Simulation summary

With RPBE//rev-vdW-DF2, we obtain for the reaction Ru(acac)* → Ru(CH3C(O)CHC(CH2)O)* + H* on Ru(0001) (acac: acetylacetonate) an activation energy from the adsorbed reactant of 1.06 eV.